DFT results

PBEsol gives the neutral point defect Zn_{Cd} (site 1 of 2) in Cd3ZnS2Se2 [Cmm2, #35] (supercell size: 32 atoms, reference: pure elements) an E_form of -0.20 eV.
HISS predicts that the (010) surface of neodymium dioxide (NdO2) [C2/m, #12] (thickness t = 4.0 Å) has a magnetization M of 1.00 μB/atom.
LDA gives rock-salt BaO [Fm-3m] a theoretical largest gap near E_F of 1.756 eV and a theoretical energy gap between occupied and unoccupied states of 1.756 eV. As measured, it has a band gap of 4.0 eV (rocksalt).
HSE12s predicts that the (11-20) surface of NaBeP [P-6m2] (20.1 Å film) has a theoretical band-gap energy of 1.07 eV.
HSE06 gives the point defect B_{C} in Mo2AlC [R3m, #160] (doped with 14.3% boron) a density of states N(E) averaged over approximately E_F ± 0.4 eV of 0.376 states/eV per atom.
PBEsol gives the point defect Zn_{Cu} in Ti5CuSb2 [C2/c, #15] (sublattice concentration 1/4) a density of states N(E) averaged over approximately E_F ± 0.4 eV of 1.120 states/eV per atom.
rVV10 gives a neutral Se-on-Mn antisite in LiZrMn2Se6 [P-3m1] (30-atom cell) a density of states N(E) averaged over approximately E_F ± 0.4 eV of 0.518 states/eV per atom, a spin polarization ratio near the Fermi energy of 16.47 %, a net μ_spin per cell of 17.41 μ_B and a largest atomic spin magnetic moment of 3.563 μ_B.
PBEsol+DMFT gives Ti2WP2 [P4/mbm, #127] a theoretical band-gap energy of 0.00 eV.
r²SCAN gives the (100) surface of CaFeCoC2 [I-4m2, #119] (thickness t = 6.8 Å) an electron affinity (EA) of 4.23 eV.
HSE06 predicts that the neutral point defect V_{Mg} in MgPt6Bi [P4/mmm, #123] (32-atom supercell) has a density of states N(E) averaged over approximately E_F ± 0.4 eV of 0.461 states/eV per atom.
r²SCAN predicts that Sc2C [P-3m1] has an atomic volume of 18.0 Å³ per atom.
PBEsol gives Zr4Sn2CN [P-3m1, #164] an E_f of -1.09 eV/atom.